Calculated properties

| Compound | Symmetry | System | Theory | Remark | Result |
|---|---|---|---|---|---|
| bare Ru(0001) | - | reaction [C11H19O2]* + HfCp(NMe2)3 → NMe2* + [C11H19O2]Hf(C5H5)(NMe2)2* (HfCp(NMe2)3 = (cyclopentadienyl)tris(dimethylamido)hafnium) at a full inhibitor layer of 2,2,6,6-tetramethyl-3,5-heptanedione (enol) (bound by Hthd → C11H19O2* + ½ H2; 1.9 per nm²), 1.57 nm² cell, gas at 10 Pa | transition-state theory on rev-vdW-DF2//r2SCAN+rVV10 | not checked against measurements; from a constrained structure, not a true saddle; with estimated vibrations | log10 of the rate constant of the reaction from the adsorbed state in s⁻¹ (250 °C) -20.2 |
| rutile-structured TiO<sub>2</sub> with La-for-Ti and F-for-O substitutions (1 and 1, respectively, per 8-f.u. supercell) | - | lowest arrangement found, stress-free, space group P1 | r2SCAN+rVV10 | not checked against measurements; the rutile cell is partly reconstructed | mean bond length of Ti 1.920 Å; shortest bond of Ti 1.775 Å; effective coordination number of Ti 5.3; largest displacement of Ti from its ideal site 0.58 Å; mean bond length of La 2.363 Å; shortest bond of La 2.289 Å |
| quartz (SiO<sub>2</sub>) | #154 | Sn on the Si site neighboring C on the O site, charge -1, spin 1/2, about C1 symmetry, nucleus: C with 1 Si at 1.78 Å and 1 Sn at 2.02 Å, part of the defect and with the most spin | r2SCAN on HSE06 geometries | in a test radical the isotropic part was over 25% off the all-electron value | isotropic ¹³C hyperfine coupling a 123 MHz; axial ¹³C hyperfine coupling b (A∥ = a + 2b) 68.2 MHz |
| amorphous InGaZnO4 (cooled at 3 K/ps) | - | O atom (bonded to 1 In, 1 Ga and 2 Zn at 1.84 to 2.24 Å), defect-free, quenched sample 3 | r2SCAN with semicore states | such values missed their lab check; a learned potential made the glass | quadrupole coupling C_Q of ¹⁷O -2.84 MHz |
| gaseous Sb(OEt)2 | - | name: diethoxoantimony | ωB97M-V//ωB97X-D3(BJ) | - | Sb 5p share of the extra electron's orbital in the relaxed anion 92 %; root-mean-square radius of the extra electron's orbital in the relaxed anion 2.0 Å |
| reaction Mo(PhEt)* → Mo(cyclo[C(CHCH3)CHCHCHCHCH])* + H* on Mo(111) | - | PhEt: ethylbenzene | RPBE//rev-vdW-DF2 | - | activation barrier from the adsorbed reactant 1.02 eV |
| amorphous HfO<sub>2</sub> film surface with an areal OH density of 6.7/nm² | - | reaction toluidine → toluidine* (which only swaps a proton with the surface; toluidine = p-toluidine), 1.19 nm² cell | HSE06-D3(BJ)//r2SCAN+rVV10 | r2SCAN+rVV10 missed its lab check on barriers; one patch of a glass that a learned potential made; the step only swaps a proton, and leaves the molecule whole | activation barrier (from the adsorbed state) 1.20 eV; transition-state energy (relative to the separated reactants) -0.50 eV |
| sphalerite-type AlN with Zn and Hf occupying 12.5% and 12.5% of the cation sublattice, respectively | - | stress-free, one quasi-random Al36Zn6Hf6N48 cell | DFT (r2SCAN) | not checked against measurements | energy relative to the wurtzite phase 27.8 meV per formula unit |
| the gas-phase reaction SiF3(NHEt) → SiF3(NH2) + C2H4 | - | - | PBE0-D3(BJ) | not checked against measurements | activation enthalpy at 298 K (one step) 302.1 kJ/mol; activation entropy at 298 K and 1 bar (one step) -3 J/(mol K) |
| am-In<sub>2</sub>O<sub>3</sub> | - | O atom (bonded to 4 In; 2.61 Å from the defect) at an O vacancy holding two H (charge 0; as two H on metals; the missing O was bonded to 4 In; nearest metals In at 2.0 Å, In at 2.2 Å, In at 2.3 Å, In at 2.6 Å and In at 3.7 Å) | DFT (r2SCAN) | such values missed their lab check; a learned potential made the glass | quadrupole coupling C_Q of ¹⁷O 2.10 MHz; field-gradient asymmetry η 0.71 |
| perovskite BaTiO<sub>3</sub> with 5 Ti replaced by Zr in a supercell of 8 formula units | - | one quasi-random cell, stress-free | r2SCAN+rVV10 | not checked against measurements | energy relative to 0.375 perovskite BaTiO3 + 0.625 perovskite BaZrO3 34.1 meV per formula unit |
| gaseous OsF2⁺ | - | sextet, cation of: osmium difluoride | ωB97M-V//ωB97X-D3(BJ) | the doublet is spin-contaminated, so the true gap may differ much | electronic energy of the doublet relative to the sextet 0.50 eV |
| adsorbate-free GaAs(001) with the c(4×4)α structure | - | reaction CBr4(g) → CBr3* + Br* (dissociative adsorption; CBr3 goes to the As atom and Br to the Ga atom) at the two atoms of one dimer (bare Ga and bare As), the dimer is the middle one of its block, 1.28 nm² cell | HSE06-D3(BJ)//r2SCAN+rVV10 | r2SCAN+rVV10 missed its lab check on barriers | activation barrier (from the adsorbed state) 0.56 eV; transition-state energy (relative to the separated reactants) -0.43 eV; reverse barrier 1.98 eV; overall barrier (largest rise from any state to a later one) 0.56 eV |
| gas-phase dissociative attachment (e + LaH<sub>2</sub>(NH<sub>2</sub>) → NH<sub>2</sub>⁻ + LaH<sub>2</sub>) | - | - | B2GP-PLYP-D3(BJ)//ωB97X-D3(BJ) | not checked against measurements | thermochemical threshold energy at 0 K 3.50 eV |
| Zr–O bond cleavage in Zr(OH)<sub>3</sub>-OZr(OH)<sub>3</sub> (a cluster model of ZrO<sub>2</sub>) by OH⁻ in aqueous solution | - | 3 further explicit waters, etchant at 1 mol/L, hydrolysis | PBE0-D3(BJ)/SMD//B3LYP-D4 | this method missed its lab check; the metal has fewer neighbors than in many solids, so may react far more easily than its film; the metal may hold too few waters; ωB97M-V's barriers on metals are below measured ones; forms with a further bridge, which can be much lower, were left out | Gibbs energy barrier at 25 °C (largest rise from the reactants or any minimum reached first) 40.2 kJ/mol; log10 of the Eyring rate per bond in s⁻¹ (25 °C, 1 mol/L of etchant) 5.8 |
| amorphous Si3N4 with 4.3 NH2 and 4.3 NH per nm² | - | reaction BuNH2 → C4H11N* (in which the surface's N-Si bond parts; BuNH2 = butylamine), 1.16 nm² cell, gas at 10 Pa | transition-state theory on r2SCAN+rVV10 | this method missed its lab check on sticking probabilities; its edge-sharing tetrahedra may be unusually reactive; one patch of a glass that a learned potential made; other bonds change too; the product can fall back, so it assumes a further step that takes 1 s; the slab has a lower form | log10 of the net rate per site in s⁻¹, ignoring competing reactions (150 °C) -3.3; log10 of the net rate per site in s⁻¹, ignoring competing reactions (250 °C) -2.9; log10 of the net rate per site in s⁻¹, ignoring competing reactions (350 °C) -3.4; log10 of the net rate per site in s⁻¹, ignoring competing reactions (450 °C) -4.9 |
| chlorine substituting for oxygen in amorphous indium gallium zinc oxide (In:Ga:Zn = 10:1:1) | - | at an O site originally bonded to In at 2.08 Å, Zn at 2.09 Å, In at 2.11 Å, In at 2.52 Å, Fermi level at the conduction band minimum, against ½Cl2 and ½O2 | hybrid DFT (HSE06) | a learned potential made the glass; not checked against measurements; one site in one model; may include the glass's own relaxation | formation energy (charge +1) 0.80 eV |
| surface reaction between WCl<sub>6</sub>* and AlH<sub>2</sub>* giving WCl<sub>5</sub>* and AlH<sub>2</sub>Cl* on tungsten (110) | - | - | optB88-vdW//rev-vdW-DF2 | this method puts whole depositions too far uphill | reaction energy (each species adsorbed separately) -3.80 eV |
| InP | #216 | Y substituting for In at the (110) antiphase boundary, after sliding sideways from the ideal structure, charge 0 | DFT (r2SCAN) | - | Bader charge of Y (on the site nearest the fault plane) 1.77 e; distance from Y to its nearest atom (on the site nearest the fault plane) 2.65 Å; Bader charge of Y (far from the fault) 1.86 e; distance from Y to its nearest atom (far from the fault) 2.686 Å; relaxation volume (far from the fault) 10.7 Å³ |
| PdBe12 | I4/mmm | r2SCAN structure | HSE06 + Boltzmann transport with a constant relaxation time | the same calculation in r2SCAN missed its lab check on Hall coefficients for a constant mean free path; a component's sign depends on the scattering that is assumed | ordinary weak-field Hall coefficient at 295 K (negative if electron-like) (field along a) 7.31 ×10⁻¹⁰ m³/C; ordinary weak-field Hall coefficient at 295 K (negative if electron-like) (field along c) 4.28 ×10⁻¹⁰ m³/C; ordinary weak-field Hall coefficient at 295 K (negative if electron-like) (averaged over directions) 6.30 ×10⁻¹⁰ m³/C |
| GaMe3 adsorbed on amorphous Si2N2O with 1.7 NH2, 3.4 OH and 3.4 NH per nm² | - | coverage 0.85 per nm², intact | RPBE-D3//r2SCAN+rVV10 | not checked against measurements; one small patch, and a learned potential made the glass; the surface is metastable, as it has a lower form | adsorption energy (negative if bound) -0.77 eV |
| m-ZrO<sub>2</sub> | - | H interstitial defect neighboring a H interstitial defect, charge +1, spin 1/2, about C1 symmetry, nucleus: Zr with 7 O at 2.04 to 2.32 Å, 4.0 Å from the atom with the most spin | r2SCAN on HSE06 geometries | not checked against measurements; this charge is never the stable one | quadrupole coupling eQVzz/h of ⁹¹Zr -27.9 MHz |
| the reaction 8 AlH3(N(CH3)3)(g) + TaI5(g) → Al3Ta(s) + 5 AlH2I(g) + 8 N(CH3)3(g) + 7 H2(g) | - | - | optB88-vdW//rev-vdW-DF2 | this method missed its lab check, putting depositions too far uphill | electronic reaction energy 3.00 eV; reaction free energy with each gas at 1 bar (200 °C) -4.76 eV; reaction free energy with each gas at 1 bar (300 °C) -6.22 eV; reaction free energy with each gas at 1 bar (400 °C) -7.68 eV |
| Ni at the coincidence interface of Rh(111) with β-Si3N4(0001) | - | one solute atom per 1.56 nm², matched at 25:3 surface cells, rotated by 30°, Si3N4 strained by 2% and 2% | DFT-PBEsol | the same calculation in r2SCAN missed its lab check; an idealized interface, with no sites tried inside the Si3N4 | Rice-Wang change in the work of separation per solute atom (negative if embrittling) (solute on the Rh fracture surface) 0.30 eV |
| Al8Mo3 | C2/m | interstitial Mo, having pushed one Al off its site, cell with β = 101° | RPBE + dilute-defect thermodynamics | not checked against measurements | effective formation energy at low temperature (stoichiometric crystal) 5.16 eV |
| wurtzite AlN with Ga on 16.7% of the cation sites and Y on 16.7% of the cation sites | - | stress-free, one quasi-random Al32Ga8Y8N48 cell | DFT (LDA) | not checked against measurements | lattice constant a 3.215 Å; lattice constant c 5.071 Å |
| SiO<sub>2</sub> on (001) silicon (model 3) | - | Si dangling bond (backed by three Si, a model of the Pb1 centre) near the interface, 1.1 Å into the Si from interface 1 | HISS | one site in one model; one charge is only metastable; the same calculation in HSE06 failed its lab check | transition level above valence band of Si (0/-1) 1.42 eV |
| Si(100)(2×1) with H–Si–Si–H dimers after replacement of H by Cl to a coverage of 1.7 × 10¹⁴ atoms/cm² | - | recoil ejection of Cl from the surface, kick along the outward normal to the Cl atom, which has 1 Cl-Si bond to the surface and is outermost, 1.18 nm² cell at 0 K, one trajectory after a recoil of 5.013 eV | r2SCAN molecular dynamics | - | rise of the Cl (at 10.18 fs) 0.51 Å; rise of the Cl (at 22.52 fs) 1.04 Å; rise of the Cl (at 35.72 fs) 1.50 Å; rise of the Cl (at 55.52 fs) 2.04 Å; rise of the Cl (at 77.52 fs) 2.50 Å |
| amorphous mixed oxide of indium, gallium and zinc in the atomic proportions 1:1:2 | - | O atom (bonded to 1 In, 1 Ga and 1 Zn; 3.29 Å from the defect) at an O vacancy (charge 0; the missing O was bonded to 2 Ga and 1 Zn; nearest metals Ga at 1.5 Å, Ga at 1.8 Å, Ga at 3.2 Å, Zn at 3.3 Å and Zn at 3.4 Å) | LAK on r2SCAN geometries | such values missed their lab check; a learned potential made the glass; includes a lasting rearrangement of the glass | quadrupole coupling C_Q of ¹⁷O 4.70 MHz |
| clean TiN(100) | - | reaction Mo(C6H6)2 → C12H11Mo* + H* (by C-H scission, on the surface's metal atoms) at a full inhibitor layer of bis(dimethylamino)dimethylsilane (bound by SiMe2(NMe2)2 → SiC4H12N* + C2H6N*; 1.1 per nm²), 1.78 nm² cell | r2SCAN+rVV10 | not checked against measurements; a structure isn't fully relaxed | reaction energy (from the separated reactants to the adsorbed products) 0.92 eV |
| one Zr atom on a free-standing 1H-MoS<sub>2</sub> sheet with an isolated Mo vacancy | - | where it lands | r2SCAN+rVV10 | this method missed its lab check | distance from the sheet's mid-plane 0.00 Å |
| rutile TiO<sub>2</sub> | - | (110) film strained 25% of the way to the lattice of WO2, space group Imma, the ideal rutile cell's axes a ≤ b, single domain at 0 K and fixed strain | r2SCAN+rVV10 with PBEsol's Born charges and ε∞ | this method missed its lab check; undoped rutile TiO2 comes out much too soft | lowest principal static permittivity 137; middle principal static permittivity 151; highest principal static permittivity 233 |